We ran PET-OMat-S (machine-learned potential) on monoclinic Rb$_2$BaSn$_2$Se$_4$ in C2/m and found that its bulk modulus B is 17 GPa.
We ran r2SCAN meta-GGA on orthorhombic K$_2$Li$_4$SbAs in Pmm2 (+2.25% biaxial strain in the (001) plane, other dimensions held) and found that its 50th-percentile optical transition energy is 3.889 eV, its strain energy per atom is 3.402 meV/atom and its average in-plane stress (σ$_{xx}$ + σ$_{yy}$)/2 (tensile > 0) is 1.156 GPa.
When orthorhombic LaY$_4$ in Cmmm is calculated with r2SCAN+D3(BJ)-ATM, the calculated bandgap is 0.00 eV.
When BaLuP2O8 in P-3m1 is calculated with r2SCAN+SOC, the mean density of states in a window of roughly ±0.4 eV centred on E$_F$ is 0.814 states/eV per atom.
When monoclinic C$_8$H$_8$N$_2$O$_2$ in C2/c is calculated with GW (G0W0 from PBE), the calculated direct gap E$_g$,dir is 4.297 eV.
When tetragonal Sr$_2$CoPd$_3$Al$_4$ in P$\bar{4}$m2 is calculated with PET-OMat-S (machine-learned potential), the frequency of the lowest Γ-point optical mode (negative values denote imaginary frequencies) is 71.57 cm-1.
When rhombohedral Ti$_2$CoPtSi$_2$ in R3m (on the lattice of Ti2CoNiSi2) is calculated with r2SCAN meta-GGA, the C$_{33}$ is 317.8 GPa, the C$_{44}$ is 56.63 GPa, the VRH Poisson's ratio is 0.389, the polycrystalline longitudinal sound velocity is 6.246 km s⁻¹, the transverse elastic wave velocity in the polycrystal is 2.661 km s⁻¹ and the Θ$_D$ (elastic) is 367.3 K.
We ran GGA-PBEsol on rhombohedral ScIn$_3$S$_6$ in R$\bar{3}$ (+0.5% biaxial strain in the (10-10) plane) and found that its atomic volume is 21.7 Å³/atom.
When rhombohedral Rb$_2$Pb$_2$AsP in R3m (on the lattice of Cs2Pb2AsP) is calculated with HSE06 hybrid DFT, the calculated bandgap is 0.64 eV.
When tetragonal ScHgIn$_2$ in P4/mmm is calculated with GGA-PBEsol, the mean density of states in a window of roughly ±0.2 eV centred on E$_F$ is 0.362 states/eV per atom and the average electron speed at the Fermi level is 7.645 10⁵ m/s.
We ran r2SCAN meta-GGA on tetragonal Pb$_2$NbSnO$_6$ in P4/mmm and found that its formation enthalpy is -1.88 eV per atom.
When monoclinic ordered PdGe$_{0.5}$Si$_{0.5}$ in P2$_1$ is calculated with GGA-PBEsol (remark: doubtful: it relaxed to a cell whose proportions differ from the given one's by over 8%), the formation enthalpy is -0.43 eV per atom.